DFT-PBEsol run on hydroxylated α-cristobalite SiO2(101) (single silanols, 4.9 OH/nm²), band of the Si-O stretch of OH bonded to Si (mixed with the bend of OH bonded to Si; motion of the slab's own bonds; 10 modes per cell) at the reacting site before the step O-H* + MoOCl4 → O-MoOCl3* + HCl, in-plane cell area of 1.6 nm² finished: average length of the stretching bonds = 1.642 Å